Simulation summary

With CCSD(T)//ωB97X-D3(BJ), we obtain for the gas-phase dissociative electron attachment e⁻ + AsMe2(SiMe3) → AsMe(SiMe3) + CH3⁻ (remark: not checked against measurements) a thermochemical threshold energy at 0 K of 2.62 eV.
Calculations on a Ga atom (neighbours O at 1.86, 1.87 and 1.89 Å; H at 1.52 Å; nearest metal Ga at 3.03 Å; 1.52 Å from the defect) at an O vacancy holding one H (charge -1; as H on metal; the missing O was bonded to 3 Ga; nearest metals Ga at 2.0 Å, Ga at 2.0 Å, Ga at 2.6 Å, In at 3.2 Å and Ga at 3.3 Å) in amorphous In-Ga oxide (In:Ga = 1:2) with r2SCAN (remark: such values missed their lab check; a learned potential made the glass; metals trap two of the electrons, and in HSE06 such forms are almost never as stable as charge +1) yield a quadrupole coupling C_Q of ⁷¹Ga of -28.0 MHz and a field-gradient asymmetry η of 0.08.
Calculations on Nb_5 cluster adsorbed on Ir(111) (lowest total energy among the structures sampled, no cluster-surface reaction) with r2SCAN+rVV10 (remark: this method missed its lab check) yield a binding energy per atom against isolated adatoms (positive if bound) of -0.34 eV, an energy to detach one atom as an isolated adatom of -0.28 eV, an energy per atom relative to the bulk metal of 0.02 eV, a binding energy per atom against free atoms (positive if bound) of 6.74 eV and an energy to split into adsorbed clusters of 3 and 2 atoms of -0.12 eV.
With r2SCAN, we obtain for an O atom (bonded to 2 Ga and 1 Zn; 2.97 Å from the defect) at an O vacancy (charge 0; the missing O was bonded to 2 Ga and 1 Zn; nearest metals Ga at 1.6 Å, Ga at 1.8 Å, Zn at 2.5 Å, Zn at 3.0 Å and Zn at 3.4 Å) in Ga-Zn-O in the amorphous phase (Ga:Zn at. ratio 1:5) (remark: such values missed their lab check; a learned potential made the glass) a quadrupole coupling C_Q of ¹⁷O of -3.50 MHz and a field-gradient asymmetry η of 0.40.
Calculations on Ga on Ti's site next to a vacancy of O in rutile TiO2 (P42/mnm) (charge +1, atom: O with 1 Ga at 1.89 Å and 2 Ti at 1.90 to 2.05 Å, 1.9 Å from the defect) with PBEsol ΔSCF on r2SCAN geometries (remark: such values missed their lab check) yield a core-level O 1s binding-energy shift (relative to the perfect crystal) of 0.28 eV.
Calculations on an O atom (bonded to 2 In, 1 Ga and 1 Zn; 3.49 Å from the defect) at an O vacancy with one H 2.3 Å away (charge -1; as H on metal; the missing O was bonded to 2 In and 2 Ga; the metals nearest to the vacant site are In at 1.8 Å, Ga at 2.2 Å, In at 2.4 Å, Ga at 2.4 Å and In at 2.8 Å) in amorphous mixed oxide of indium, gallium and zinc in the atomic proportions 3:2:1 with LAK on r2SCAN geometries (remark: such values missed their lab check; a learned potential made the glass; metals trap two of the electrons, and in HSE06 such forms are almost never as stable as charge +1; the sign means little, as η is near 1) yield a quadrupole coupling C_Q of ¹⁷O of 2.14 MHz.
With rev-vdW-DF2//r2SCAN+rVV10, we obtain for the etch step (*Ge)GeCl3 → *GeCl + GeCl2(g) (GeCl2 leaving; once the site has reacted with 2 HCl) on germanium (100) surface in the 2×1 reconstruction with one hydrogen atom at each end of every dimer (simulation box with 1.28 nm² in-plane area) (remark: r2SCAN+rVV10 missed its lab check on barriers; may include the relief of strain in an etched pit) a reverse barrier (from the adsorbed products) of 0.26 eV.
With RPBE on rescaled r2SCAN geometries, we obtain for an isolated 1.75 nm thick (100) slab of cobalt monosilicide (P213) (thickness: 32 atomic layers, both terminations: Co/Si, cut 0.87 Å above the next Co/Si layer, top-face adsorbate: O (ordered, 5.2 atoms/nm²), T: 300 K, current: in-plane <100> axis of lower conductance) (remark: not checked against measurements; for the clean film: functionals differ widely on its moments) a ratio to the clean film's ballistic conductance (along the same crystal direction) of 0.970.
With r2SCAN+rVV10, we obtain for HfO2 + 3.12 at.% Si + 3.12 at.% Ti (cation basis), orthorhombic Pbca, antipolar (zero pressure, one Hf30SiTiO64 SQS) a mean Bader charge of Si of 3.27 e, a mean Bader charge of Hf of 2.73 e, a mean Bader charge of Ti of 2.35 e and a mean Bader charge of O of -1.37 e.
With PBEsol (partly with r2SCAN force constants) + T-matrix, we obtain for magnesium at the indium position (MgIn) in bixbyite indium sesquioxide (In(C2) site, q = -1) (remark: not checked against measurements; the defect's scattering is probably a little low; a charged defect's resonance can depend on the cell's size) a lowest resonant phonon-scattering frequency (sharp or broad, from the scattering phase shifts) of 4.6 THz.
With LAK on r2SCAN geometries, we obtain for a Ga atom (bonded to 4 O; 3.11 Å from the defect) at an O vacancy (charge +2; the missing O was bonded to 4 Ga; nearest metals Ga at 2.1 Å, Ga at 2.1 Å, Ga at 2.3 Å, Ga at 2.4 Å and Ga at 3.1 Å) in amorphous Ga2O3 (remark: such values missed their lab check; a learned potential made the glass) a quadrupole coupling C_Q of ⁷¹Ga of 22.2 MHz.
With optB86b-vdW on r2SCAN geometries, we obtain for a neutral vacancy on the aluminum sublattice (VAl) in OsAl (Pm-3m) (chemical potentials bounded by the elemental phases or spontaneous vacancy formation, competing compounds not considered) (remark: not checked against measurements; the vacancy reconstructs) a formation energy (Os-rich) of 2.25 eV and a formation energy (Al-rich) of 2.98 eV.
Calculations on thermal ALD of PtSi on Si-terminated PtSi(011) (b < a < c setting) using Pt(CH2CHCH2)2 followed by SiH4 (doses: 10 Pa for 2 s then 100 Pa for 10 s, with 5 s purges) with a mean-field microkinetic model on RPBE//rev-vdW-DF2 (worse than guessing on published processes) (remark: this model missed its lab check; growth from the precursor alone may be false; the model has no sink for the precursor's carbon, so any that stays limits growth; saturation is unsure, as dense layers rebuild the surface; self-limited growth, with solid C favoured; the cycles swing, perhaps falsely, and their mean is taken) yield a net Pt growth per cycle (300 °C) of 0.17 atoms/nm² and a net Si growth per cycle (300 °C) of 0.17 atoms/nm².
With ωB97M-V/SMD//B3LYP-D4 with 12 explicit outer waters, we obtain for [Zr(C4H2O4)(OH)2(H2O)2] (solvent: water) (octahedral, singlet, ligand bound by 2 carboxyl O; ligand, in any protonation state: maleate) a total intrinsic atomic orbital charge on the outer waters of 0.18 e.
With r2SCAN+rVV10, we obtain for the etch step (*Si)(*SiF)2SiF + H2O(g) → (*Si)(*SiF)2Si(OH) + HF(g) (H2O replacing F) on slab of Si(110) whose top-layer atoms are each capped with one F (simulation box with 1.25 nm² in-plane area) a change in the cell's outward dipole (at the transition state, from the surface before the step) of 0.25 e Å, a Hirshfeld charge of the reacting Si atom (at the transition state) of 0.17 e, a Hirshfeld charge of the reacting F atom (at the transition state) of -0.22 e, a Hirshfeld charge of the reacting O atom (at the transition state) of -0.14 e, a Hirshfeld charge of the reacting H atom (at the transition state) of 0.14 e and a change in the cell's outward dipole (after the step, with any gaseous product gone, from the surface before the step) of 0.09 e Å.
Calculations on C on P's site next to C on P's site in zinc-blende InP (F-43m) (charge +1, spin 1/2, about Cs symmetry, nucleus: In with 3 P at 2.55 to 2.60 Å, with the most spin, mean of 2 alike) with r2SCAN on HSE06 geometries (remark: this charge is never the stable one; the isotropic part lacks core polarization; in a test radical the isotropic part was over 25% off the all-electron value) yield an isotropic ¹¹⁵In hyperfine coupling a of 974 MHz and an axial ¹¹⁵In hyperfine coupling b (A∥ = a + 2b) of 50.9 MHz.